Computed values

At the r2SCAN-D4/SMD//B3LYP-D4 with 12 explicit outer waters level, the displacement of 2 H2O from aqueous [Fe(C3H2O4)(H2O)4] by C3H2O4²⁻ to form [Fe(C3H2O4)2(H2O)2]²⁻ (ligand, in any protonation state: malonate) (remark: the same calculation in ωB97M-V/SMD missed its lab check; the method's mean absolute error on like measurements is 2.9 log units) shows a log K for binding at 25 °C of 5.0.
At the PBE0-D3(BJ)/SMD//B3LYP-D4 with no outer waters level, the aqueous equilibrium [Cu(C6H5N3)(H2O)2]⁺ + C6H5N3 ⇌ [Cu(C6H5N3)2(H2O)]⁺ + H2O (ligand, in any protonation state: benzotriazole) (remark: the same calculation in ωB97M-V/SMD missed its lab check; the method's mean absolute error on like measurements is 10.0 log units) shows a log K for binding at 25 °C of 2.9.
At the PBE0-D3(BJ)/SMD//B3LYP-D4 with 12 explicit outer waters level, C5H7O2⁻ binding to [Rh(H2O)6]³⁺ in water to give [Rh(C5H7O2)(H2O)4]²⁺ with release of 2 H2O (ligand, in any protonation state: acetylacetonate) (remark: the same calculation in ωB97M-V/SMD missed its lab check; the method's mean absolute error on like measurements is 3.3 log units) shows a log K for binding at 25 °C of 19.0.
At the DLPNO-CCSD(T)/CBS//B3LYP-D4 plus ωB97M-V/SMD solvation with no outer waters level, the aqueous equilibrium [Au(HSO4)(OH)(H2O)2]⁺ + SO4²⁻ ⇌ [Au(SO4)2(H2O)2]⁻ + H2O (ligand, in any protonation state: sulfate) (remark: the same calculation in ωB97M-V/SMD missed its lab check; the method's mean absolute error on like measurements is 9.5 log units) shows a log K for binding at 25 °C of 19.4.
According to ωB97M-V/SMD//B3LYP-D4 with no outer waters, complex formation in water (SO4²⁻ + [V(H2O)6]³⁺ ⇌ [V(SO4)(H2O)5]⁺ + H2O) (ligand, in any protonation state: sulfate) (remark: this method missed its lab check; the method's mean absolute error on like measurements is 9.3 log units) has a log K for binding at 25 °C of 18.4 and a standard reaction free energy ΔG° at 25 °C of -105.2 kJ mol⁻¹.
According to DLPNO-CCSD(T)/CBS//B3LYP-D4 plus ωB97M-V/SMD solvation with no outer waters, the aqueous equilibrium [Cu(H2O)4]⁺ + C6H8N3O2⁻ ⇌ [Cu(C6H8N3O2)(H2O)] + 3 H2O (ligand, in any protonation state: L-histidinate) (remark: the same calculation in ωB97M-V/SMD missed its lab check; the method's mean absolute error on like measurements is 9.5 log units) has a log K for binding at 25 °C of 17.0.
At the r2SCAN-D4/SMD//B3LYP-D4 with 12 explicit outer waters level, the aqueous equilibrium [Ag(C2O4)(H2O)2]⁻ + C2O4²⁻ ⇌ [Ag(C2O4)2(H2O)]³⁻ + H2O (ligand, in any protonation state: oxalate) (remark: the same calculation in ωB97M-V/SMD missed its lab check; the method's mean absolute error on like measurements is 2.9 log units) shows a log K for binding at 25 °C of -1.6.
According to LC-ωPBE-D3(BJ)/SMD//B3LYP-D4 with no outer waters, the aqueous equilibrium [Ce(H2O)8]³⁺ + CO3²⁻ ⇌ [Ce(CO3)(H2O)7]⁺ + H2O (ligand, in any protonation state: carbonate) (remark: the same calculation in ωB97M-V/SMD missed its lab check; the method's mean absolute error on like measurements is 10.4 log units) has a log K for binding at 25 °C of 17.2.
At the ωB97M-V/C-PCM//B3LYP-D4 with no outer waters level, the aqueous equilibrium [Ce(H2O)8]³⁺ + C2F3O2⁻ ⇌ [Ce(C2F3O2)(H2O)8]²⁺ (ligand, in any protonation state: trifluoroacetate) (remark: the same calculation in ωB97M-V/SMD missed its lab check) shows a log K for binding at 25 °C of 8.4.
According to ωB97M-V/SMD//B3LYP-D4 with 12 explicit outer waters, the reaction [Pt(C2H3O2)(H2O)3]⁺ + C2H3O2⁻ ⇌ [Pt(C2H3O2)2(H2O)2] + H2O in water (ligand, in any protonation state: acetate) (remark: this method missed its lab check; the method's mean absolute error on like measurements is 2.5 log units) has a log K for binding at 25 °C of 2.8 and a standard reaction free energy ΔG° at 25 °C of -15.7 kJ mol⁻¹.
According to PBE0-D3(BJ)/SMD//B3LYP-D4 with no outer waters, the formation of [Cu(C10H8N2)(H2O)4]²⁺ from [Cu(H2O)6]²⁺ and C10H8N2 with release of 2 H2O in aqueous solution (ligand, in any protonation state: 2,2′-bipyridine) (remark: the same calculation in ωB97M-V/SMD missed its lab check; the method's mean absolute error on like measurements is 10.0 log units) has a log K for binding at 25 °C of 17.6.
According to LC-ωPBE-D3(BJ)/SMD//B3LYP-D4 with no outer waters, the aqueous equilibrium [Cu(CN)2(H2O)]⁻ + CN⁻ ⇌ [Cu(CN)3]²⁻ + H2O (ligand, in any protonation state: cyanide) (remark: the same calculation in ωB97M-V/SMD missed its lab check; the method's mean absolute error on like measurements is 10.4 log units) has a log K for binding at 25 °C of 9.1.
According to ωB97M-V/SMD//B3LYP-D4 with no outer waters, the formation of [Co(C2H8N2)3]²⁺ from [Co(C2H8N2)2(H2O)2]²⁺ and C2H8N2 with release of 2 H2O in aqueous solution (ligand, in any protonation state: ethylenediamine) (remark: this method missed its lab check; the method's mean absolute error on like measurements is 9.3 log units) has a log K for binding at 25 °C of 8.4 and a standard reaction free energy ΔG° at 25 °C of -47.7 kJ mol⁻¹.
According to r2SCAN-D4/SMD//B3LYP-D4 with 12 explicit outer waters, the inner-sphere complexation of [Pd(H2O)4]²⁺ with Br⁻ in water to give [PdBr(H2O)3]⁺ and H2O (remark: the same calculation in ωB97M-V/SMD missed its lab check; the method's mean absolute error on like measurements is 2.9 log units; a structure keeps a stray imaginary mode) has a log K for binding at 25 °C of 6.0.
At the PBE0-D3(BJ)/SMD//B3LYP-D4 with 12 explicit outer waters level, the formation of [Zn(C6H15NO3)(H2O)2]²⁺ from [Zn(H2O)6]²⁺ and C6H15NO3 with release of 4 H2O in aqueous solution (ligand, in any protonation state: triethanolamine) (remark: the same calculation in ωB97M-V/SMD missed its lab check; the method's mean absolute error on like measurements is 3.3 log units) shows a log K for binding at 25 °C of 8.8.
At the r2SCAN-D4/SMD//B3LYP-D4 with no outer waters level, the complexation reaction [ZnBr(H2O)5]⁺ + Br⁻ → [ZnBr2(H2O)2] + 3 H2O in water (remark: the same calculation in ωB97M-V/SMD missed its lab check; the method's mean absolute error on like measurements is 10.1 log units) shows a log K for binding at 25 °C of 8.7.
According to r2SCAN-D4/SMD//B3LYP-D4 with 12 explicit outer waters, [Cr(C6H4O2)(H2O)4]^+ + C6H4O2^2- = [Cr(C6H4O2)2(H2O)2]^- + 2 H2O (aqueous) (ligand, in any protonation state: catecholate) (remark: the same calculation in ωB97M-V/SMD missed its lab check; the method's mean absolute error on like measurements is 2.9 log units) has a log K for binding at 25 °C of 16.4.
According to r2SCAN-D4/SMD//B3LYP-D4 with 12 explicit outer waters, the aqueous equilibrium [Cd(C2H3O2)(H2O)5]⁺ + C2H3O2⁻ ⇌ [Cd(C2H3O2)2(H2O)3] + 2 H2O (ligand, in any protonation state: acetate) (remark: the same calculation in ωB97M-V/SMD missed its lab check; the method's mean absolute error on like measurements is 2.9 log units) has a log K for binding at 25 °C of 3.9.
According to PBE0-D3(BJ)/SMD//B3LYP-D4 with no outer waters, the reaction between neutral C2H3N3 and the [Ag(C2H3N3)(H2O)2]⁺ cation in water that yields [Ag(C2H3N3)2]⁺ and releases 2 H2O (ligand, in any protonation state: 1,2,4-triazole) (remark: the same calculation in ωB97M-V/SMD missed its lab check; the method's mean absolute error on like measurements is 10.0 log units) has a log K for binding at 25 °C of 5.0.